Simulation summary

formula  space group  case  method  result
In₂Ga₂SeTe₃  Pmm2  4.5 GPa  DFT (PBE)  theoretical VBM–CBM gap 0.00 eV
Li₂InN  Cmcm  -  DFT (PBE)  density 4.347 g/cc; average distance from each atom to its closest neighbor 2.123 Å; cell length a 3.661 Å; b 16.55 Å; cell length c 3.598 Å; mean first-shell distance ⟨R⟩ for the Li site 2.150 Å